Simulation summary

- Zn2ZrF8 [C2/m], (001) surface, 4.3 Å film: DFT-HSE06 conduction band minimum below the vacuum level 2.75 eV
- monoclinic Ag2Au6Mn [C2/m]: SOGGA net magnetic moment μ 0.47 Bohr magnetons per atom